At the HSE level, the (001) surface of MoCa2N3 [P-1, triclinic] (film thickness 11.8 Å) shows an ionization potential of 4.73 eV.
According to GGA-PBEsol, Pb2SnCd3As3Sb3 [Cm, monoclinic] has a volume of 31.7 Å³/atom.
In the lab, GaP (F-43m) shows an electron affinity of 3.75 eV. At the MVS level, the (001) surface of GaP [P42/mnm, tetragonal] (film thickness 7.7 Å) shows an electron affinity of 3.93 eV.
According to HSE06+D3, TiZr2Se6 [C2/m, monoclinic] has a mean distance from Zr to its 6 nearest neighbours of 2.671 Å.